AM05 predicts that BaYPt2P2 (space group P-3m1, no. 164) has a density of states within about 0.4 eV of the Fermi level of 0.358 states/eV per atom. r2SCAN gives a neutral Al-on-Ru antisite defect in TiRuNiAl (space group F-43m, no. 216) (32-atom simulation cell) a density of states within about 0.4 eV of the Fermi level of 0.646 states/eV per atom. LDA predicts that Ta2CrFe (space group Fm-3m, no. 225) has a density of states within about 0.4 eV of the Fermi level of 0.754 states/eV per atom. r²SCAN+SOC predicts that a neutral Al-on-Ti antisite defect in TiMo5Al2 (space group P-4m2, no. 115) (32-atom simulation cell) has a density of states within about 0.4 eV of the Fermi level of 0.571 states/eV per atom. r²SCAN+D3(BJ) predicts that a neutral vacant Te site (site 5 of 5) in Zr2Pd3Te10 (space group P-1, no. 2) (30-atom simulation cell) (remark: doubtful: the average over energy may be far from the value at the Fermi level itself, and can even change the other way) has a density of states within about 0.4 eV of the Fermi level of 0.428 states/eV per atom. HSE06 gives B11 TiAg (space group P4/nmm) a density of states within about 0.4 eV of the Fermi level of 0.349 states/eV per atom. MS0 predicts that ZrTaMo2S8 (space group P-6m2, no. 187) has a density of states within about 0.4 eV of the Fermi level of 0.280 states/eV per atom. HSE06 gives a neutral interstitial C atom in HfNbN2 (space group P-6m2, no. 187) (48-atom simulation cell) a density of states within about 0.4 eV of the Fermi level of 0.221 states/eV per atom. HSE06 gives ScCo2ZnGe2 (space group P-3m1, no. 164) a density of states within about 0.4 eV of the Fermi level of 0.420 states/eV per atom. r2SCAN gives Hf6ZrCN6 (space group R3m, no. 160) a density of states within about 0.4 eV of the Fermi level of 0.278 states/eV per atom. r²SCAN+SOC gives Sn on the Mg site (14-fold site) in Mg4Rh2AuCu (space group R-3m, no. 166) (sublattice concentration 1/16) a density of states within about 0.4 eV of the Fermi level of 0.386 states/eV per atom. r²SCAN+SOC gives Nb substituting for Ti (site 1 of 8) in Ti2Ta (space group P21/m) (1 in 32) a density of states within about 0.4 eV of the Fermi level of 1.323 states/eV per atom.